First-principles data

Si$_3$N$_4$, primary knock-on silicon atom, β-Si$_3$N$_4$ structure, PKA coordinated by 4 N, 182-atom supercell, 0 K, recoil direction ~3° from [10$\bar{1}$0] and 51° from the direction to a bonded neighbor, impact parameter 1.1 Å with the Si atom 2.8 Å ahead, single trajectory at a PKA energy of 35.7 eV / r2SCAN molecular dynamics / E$_{pot}$(t = 37.35 fs) − E$_{pot}$(perfect crystal): 26.17 eV / E$_{pot}$(t = 57.41 fs) − E$_{pot}$(perfect crystal): 28.17 eV / E$_{pot}$(t = 83.81 fs) − E$_{pot}$(perfect crystal): 23.80 eV / E$_{pot}$(t = 125.07 fs) − E$_{pot}$(perfect crystal): 21.55 eV / E$_{pot}$(t = 185.96 fs) − E$_{pot}$(perfect crystal): 21.86 eV
cubic Si (Fd$\bar{3}$m, cubic), primary knock-on silicon atom, 144-atom simulation box at 0 K, one trajectory at recoil energy 24.8 eV, 4 bonded Si neighbours, knock-on along [0.29 0 -1] at 44° to the direction towards one of them, Si atom 4.3 Å forward along the recoil axis and 1.4 Å off it / RPBE on r2SCAN geometries (remark: not checked against measurements) / maximum potential energy along the trajectory relative to the perfect crystal: 17.81 eV
HfO2, recoiling O atom, monoclinic baddeleyite structure, axes a < b < c, β = 99°, bonded to 3 Hf, 192-atom cell at 0 K, kicked about 3° off the line of one of its bonds, away from that neighbour, 33° from pointing at a bonded neighbour, 112° from the c axis, on a line that passes 1.0 Å from the O atom 2.3 Å ahead, one trajectory after a recoil of 29.7 eV / r2SCAN molecular dynamics / E$_{pot}$(t = 2.97 fs) − E$_{pot}$(perfect crystal): 4.34 eV / E$_{pot}$(t = 4.18 fs) − E$_{pot}$(perfect crystal): 8.98 eV / E$_{pot}$(t = 5.45 fs) − E$_{pot}$(perfect crystal): 14.18 eV / E$_{pot}$(t = 8.44 fs) − E$_{pot}$(perfect crystal): 14.64 eV / E$_{pot}$(t = 12.98 fs) − E$_{pot}$(perfect crystal): 14.23 eV / E$_{pot}$(t = 19.21 fs) − E$_{pot}$(perfect crystal): 15.90 eV
MgO (Fm-3m), recoiling Mg atom, bonded to 6 O, 184-atom cell at 0 K, kicked along [0.39 -0.47 -1], 32° from pointing at a bonded neighbour, on a line that passes 1.1 Å from the O atom 1.8 Å ahead, one trajectory after a recoil of 61.6 eV / HSE06 on r2SCAN geometries (remark: not checked against measurements) / maximum potential energy along the trajectory relative to the perfect crystal: 44.09 eV
Al$_2$O$_3$, primary knock-on aluminum atom, corundum structure, PKA coordinated by 6 O, 190-atom supercell, T = 0 K, recoil direction about 3° from [11$\bar{2}$0] and 29° from the direction to a bonded neighbor, impact parameter 0.2 Å with the Al atom 4.8 Å ahead, single trajectory at a PKA energy of 42.8 eV / r2SCAN molecular dynamics / E$_{pot}$(t = 3.22 fs) − E$_{pot}$(perfect crystal): 4.76 eV / E$_{pot}$(t = 5.19 fs) − E$_{pot}$(perfect crystal): 11.92 eV / E$_{pot}$(t = 7.32 fs) − E$_{pot}$(perfect crystal): 13.55 eV / E$_{pot}$(t = 10.71 fs) − E$_{pot}$(perfect crystal): 14.24 eV / E$_{pot}$(t = 16.81 fs) − E$_{pot}$(perfect crystal): 21.24 eV / E$_{pot}$(t = 24.56 fs) − E$_{pot}$(perfect crystal): 21.90 eV
cubic GaAs (F$\bar{4}$3m, cubic), primary knock-on arsenic atom, 144-atom simulation box at 0 K, one trajectory at recoil energy 17.2 eV, 4 bonded Ga neighbours, knock-on along [0.32 -0.48 1] at 26° to the direction towards one of them, Ga atom 2.2 Å forward along the recoil axis and 1.1 Å off it / PBEsol on r2SCAN geometries (remark: not checked against measurements) / maximum potential energy along the trajectory relative to the perfect crystal: 12.36 eV
SiO$_2$, primary knock-on silicon atom, α-quartz structure, PKA coordinated by 4 O, 180-atom supercell, T = 0 K, recoil directed toward a bonded neighbor ~3° off that bond axis, 3° from the direction to a bonded atom and 109° from the c axis, impact parameter 0.1 Å to the O atom 1.6 Å ahead, single trajectory at a PKA energy of 29.7 eV / r2SCAN molecular dynamics / E$_{pot}$(t = 36.74 fs) − E$_{pot}$(perfect crystal): 19.51 eV / E$_{pot}$(t = 56.72 fs) − E$_{pot}$(perfect crystal): 21.27 eV / E$_{pot}$(t = 81.52 fs) − E$_{pot}$(perfect crystal): 18.63 eV / E$_{pot}$(t = 122.46 fs) − E$_{pot}$(perfect crystal): 17.58 eV / E$_{pot}$(t = 185.75 fs) − E$_{pot}$(perfect crystal): 16.72 eV / E$_{pot}$(t = 276.43 fs) − E$_{pot}$(perfect crystal): 15.01 eV
cubic SiGe (F$\bar{4}$3m, cubic), primary knock-on germanium atom, 144-atom simulation box at 0 K, one trajectory at recoil energy 22.6 eV, 4 bonded Si neighbours, knock-on along [-0.2 -1 -0.57] at 29° to the direction towards one of them, Si atom 2.1 Å forward along the recoil axis and 1.2 Å off it / RPBE on r2SCAN geometries (remark: not checked against measurements) / maximum potential energy along the trajectory relative to the perfect crystal: 17.33 eV
cubic SiC (F$\bar{4}$3m, cubic), primary knock-on carbon atom, 184-atom simulation box at 0 K, individual trajectory at recoil energy 29.7 eV, 4 bonded Si neighbours, impulse along [-0.08 -1 -0.75] at 33° to the direction towards one of them, C atom 3.0 Å forward along the recoil axis and 0.5 Å off it / r2SCAN molecular dynamics / E$_{pot}$(t = 270.43 fs) − E$_{pot}$(perfect crystal): 16.71 eV / E$_{pot}$(t = 404.94 fs) − E$_{pot}$(perfect crystal): 14.08 eV
AlN (P63mc), recoiling Al atom, wurtzite structure, bonded to 4 N, 192-atom cell at 0 K, kicked along [0.78 0.11 -0.89 -1], 52° from pointing at a bonded neighbour, on a line that passes 1.0 Å from the Al atom 4.2 Å ahead, one trajectory after a recoil of 42.8 eV / HSE06 on r2SCAN geometries (remark: not checked against measurements) / maximum potential energy along the trajectory relative to the perfect crystal: 32.72 eV
cubic C (Fd$\bar{3}$m, cubic), primary knock-on carbon atom, 184-atom simulation box at 0 K, one trajectory at recoil energy 27.1 eV, 4 bonded C neighbours, knock-on along [-0.04 -0.73 1] at 35° to the direction towards one of them, C atom 2.5 Å forward along the recoil axis and 0.4 Å off it / PBEsol on r2SCAN geometries (remark: not checked against measurements) / maximum potential energy along the trajectory relative to the perfect crystal: 22.18 eV
Ge (Fd-3m), recoiling Ge atom, bonded to 4 Ge, 144-atom cell at 0 K, kicked along [-1 0.19 0], 47° from pointing at a bonded neighbour, on a line that passes 1.5 Å from the Ge atom 4.5 Å ahead, one trajectory after a recoil of 20.6 eV / r2SCAN meta-GGA (remark: not checked against measurements) / maximum potential energy along the trajectory relative to the perfect crystal: 17.77 eV